1. low quartz (SiO2), antimony-on-silicon substitution, charge 0, spin 1/2, about C1 symmetry, nucleus: O with 1 Si at 1.61 Å and 1 Sb at 1.91 Å, 1.91 Å from the atom with the most spin: HSE06 atomic p spin population ρ_p (PAW sphere) 0.014 electrons